Simulation summary

When triclinic Li₂VF₅·H₂O in P1̄, triclinic is calculated with r2SCAN+U, the effective density of states for holes at T = 300 K is 1.2e+21 cm^-3 and the valence-band separation E_v1 − E_v2 within the VBM spin channel is 0.01 eV.